DFT results

NaHCN2 (Pbcm) | SCAN+rVV10 | computed widest band gap in the vicinity of the Fermi level 4.430 eV | computed highest occupied to lowest unoccupied eigenvalue gap 4.430 eV
Mg5SSe4 (Immm), Sb on the S site, 1 in 7 | PBEsol+SOC (remark: doubtful: the moment doesn't fit the electron count, so bands are partly filled on this k-mesh) | total spin moment per cell 0.882 μ_B | maximum site-projected spin moment 0.187 μ_B | largest single-atom μ_orb (magnitude) 0.011 μ_B
(110) intermetallic Ru4RhPt3 surface (P4mm), 5.7 Å film | DFT-r2SCAN | vacuum work function 5.1 eV
intermetallic Fe2CoNiPt2 (Amm2) | GAM | net spin moment 1.6 μB/atom
intermetallic Co3Pt2Ni4 (C2/m) | DFT-HSE06 (remark: doubtful: the cells may be in different spin or electronic states, so their differences needn't come from the stated change) | D(E) averaged from about 0.2 eV below to about 0.2 eV above EF 0.324 states/eV per atom | spin polarisation near the Fermi level -27.91 % | maximum site-projected spin moment 2.320 μ_B
Ti2AlO5 (Cmcm), (001) surface, 14.5 Å film | SevenNet-0 (machine-learned potential) | γ_surf 0.9 J m⁻²
cesium plutonium chloride Cs2PuCl6 (P-3m1), S on the Cl site, 1 in 18 | DFT-r2SCAN | total spin moment per cell 11 μ_B
titanium molybdenum carbide Ti2Mo2C3 (P-1) | HISS+SOC | D(E) averaged from about 0.4 eV below to about 0.4 eV above EF 0.344 states/eV per atom
intermetallic TiMn12 (C2/m), neutral vacant Mn site (14-fold site), 26-atom cell | DFT (LDA) | D(E) averaged from about 0.4 eV below to about 0.4 eV above EF 1.368 states/eV per atom | spin polarisation near the Fermi level -0.27 % | total spin moment per cell 0.846 μ_B | maximum site-projected spin moment 1.513 μ_B
intermetallic Co2IrPtAl12 (Pm) | DFT-PBEsol | mass density 5.790 g cm⁻³ | average nearest-neighbor distance ⟨dNN⟩ 2.643 Å | lattice parameter a 4.859 Å | lattice constant b 2.809 Å | cell length c 17.49 Å | β (conventional cell) 95.30 deg
LaAuZn2Ge (I4mm), (100) surface, 4.2 Å film | DFT-HSE06 (remark: doubtful: it includes the strain energy of another functional's geometry) | γ_surf 1.2 J m⁻²
intermetallic NbW (P4/nmm) | DFT-HSE06 (remark: doubtful: it includes the strain energy of another functional's geometry) | E_form -0.1 eV atom⁻¹
Pb2Ti4O9F2 (C2/m), neutral vacant Pb site, 34-atom cell | DFT-r2SCAN | average outward displacement of the defect's nearest neighbors 0.221 Å | largest displacement of a host atom 0.612 Å
(10-10) Ti6N2O surface (P-31m), 17.8 Å film | DFT-HSE06 | computed band gap 0.0 eV
RbAg3Br6 (P1), neutral Br vacancy (site 1 of 6), 30-atom cell, from the pure elements | DFT-PBEsol | ΔEf 1.1 eV
Ta2BSe2 (R-3m) | TASK | D(E) averaged from about 0.2 eV below to about 0.2 eV above EF 0.267 states/eV per atom
lead aluminum tantalum oxide Pb2AlTaO6 (Fm-3m), neutral vacant Pb site, 30-atom cell | DFT-HSE06 | average outward displacement of the defect's nearest neighbors 0.064 Å | largest displacement of a host atom 0.674 Å
Cd5Zn3S3Se5 (P3m1), As on the S site (site 1 of 3), 1 in 9 | DFT-PBEsol | energy of substitution 2.0 eV
intermetallic Fe13Co2Ir (P4/mmm) | r2SCAN+rVV10 | mean atomic volume 12 Å³/atom
(001) intermetallic TaIr surface (Pmma), 4.8 Å film | r2SCAN+SOC | computed band gap 0.0 eV
hafnium zirconium titanium sulfide HfZrTiS6 (Cm), 2D form, 1 layer | HLE16 | IP 7.9 eV
intermetallic YSc2Cu, thin (110)-oriented layer, about 8 Å thick (on the ordered crystal's own axes) | DFT-PBEsol | D(E) averaged from about 0.2 eV below to about 0.2 eV above EF 1.425 states/eV per atom
Ru2Ir3Zn (P4/mmm), (110) surface, 7.6 Å film | LDA (VWN) | D(E) averaged from about 0.2 eV below to about 0.2 eV above EF 1.163 states/eV per atom
Sr2CaInN (P4/mmm), Zr substituting for Sr, 1 in 16 | vdW-DF2 | D(E) averaged from about 0.4 eV below to about 0.4 eV above EF 0.773 states/eV per atom
intermetallic ZrIr2In (P4/mmm), neutral Ir-on-In antisite, 32-atom cell | DFT-HSE06 | D(E) averaged from about 0.4 eV below to about 0.4 eV above EF 0.264 states/eV per atom
tantalum sulfide Ta3S4 (P63/m) | WC | D(E) averaged from about 0.4 eV below to about 0.4 eV above EF 0.394 states/eV per atom
lanthanum nickel silicide LaNiSi2 (R-3m) | AM05 | computed band gap 0.0 eV
YWN3 (C2/c), (001) surface, 11.6 Å film | DFT-HSE06 | computed band gap 2.6 eV
KPrO2 (R-3m), (11-20) surface, 3.6 Å film | DFT-r2SCAN | IP 1.7 eV
6H-BaRuO3 (P63/mmc) | MS0 | D(E) averaged from about 0.4 eV below to about 0.4 eV above EF 0.622 states/eV per atom
intermetallic Sc2NiIn (P4/mmm), neutral Sc interstitial, 32-atom cell | DFT-r2SCAN | largest displacement of a host atom 1.230 Å
magnesium lead sulfide MgPb3S4 (C2/m), Sb on the Mg site, 1 in 6 | rev-vdW-DF2 (remark: doubtful: it includes the strain energy of another functional's geometry) | energy of substitution 2.8 eV